Cu (Fm-3m, #225), Ru-P complex formed by replacing two Cu atoms with one Ru and one P, cell with 108 lattice sites, actual separation 2.33 Å, nominal site separation 2.53 Å, 4 mutual host neighbours
functional: r2SCAN meta-GGA
shortest P-Cu distance: 2.50 Å
displacement of P off the lattice site: 0.07 Å